Al5C3N (P63mc, no. 186) by r²SCAN => thermal expansion at 300 K (a) 4.4 ppm/K, thermal expansion at 300 K (b) 4.4 ppm/K, thermal expansion at 300 K (c) 6.4 ppm/K
YNi4As2 (P42/mnm) by r²SCAN => thermal expansion at 300 K (a) 12.1 ppm/K, thermal expansion at 300 K (b) 12.1 ppm/K, thermal expansion at 300 K (c) 13.5 ppm/K
triple perovskite barium nickel niobate by r2SCAN+U => thermal expansion at 300 K (a) 10.2 ppm/K, thermal expansion at 300 K (b) 10.2 ppm/K, thermal expansion at 300 K (c) 9.7 ppm/K
chalcopyrite zinc tin antimonide by r2SCAN+rVV10 => thermal expansion at 300 K (a) 7.0 ppm/K, thermal expansion at 300 K (b) 7.0 ppm/K, thermal expansion at 300 K (c) 6.4 ppm/K
aeschynite-type calcium metatantalate by r²SCAN => thermal expansion at 300 K (a) 3.6 ppm/K, thermal expansion at 300 K (b) 8.9 ppm/K, thermal expansion at 300 K (c) 11.8 ppm/K
pabstite (BaSnSi3O9) by r²SCAN => thermal expansion at 300 K (a) 4.6 ppm/K, thermal expansion at 300 K (b) 4.6 ppm/K, thermal expansion at 300 K (c) -1.4 ppm/K
MgZn7O8 (P3m1, no. 156) by r²SCAN => thermal expansion at 300 K (a) 4.5 ppm/K, thermal expansion at 300 K (b) 4.5 ppm/K, thermal expansion at 300 K (c) 3.0 ppm/K
SrPdSn3 (I4mm, no. 107) by r²SCAN => thermal expansion at 300 K (a) 17.1 ppm/K, thermal expansion at 300 K (b) 17.1 ppm/K, thermal expansion at 300 K (c) 10.1 ppm/K
GaAl7N8 (Cm, no. 8) by r²SCAN => thermal expansion at 300 K (a) 2.7 ppm/K, thermal expansion at 300 K (b) 3.2 ppm/K, thermal expansion at 300 K (c) 3.1 ppm/K
BaRh2B2 (I4/mmm, no. 139) by r²SCAN => thermal expansion at 300 K (a) 5.9 ppm/K, thermal expansion at 300 K (b) 5.9 ppm/K, thermal expansion at 300 K (c) 14.7 ppm/K
ε-tricobalt nitride by r²SCAN => thermal expansion at 300 K (a) 9.2 ppm/K, thermal expansion at 300 K (b) 9.2 ppm/K, thermal expansion at 300 K (c) 10.4 ppm/K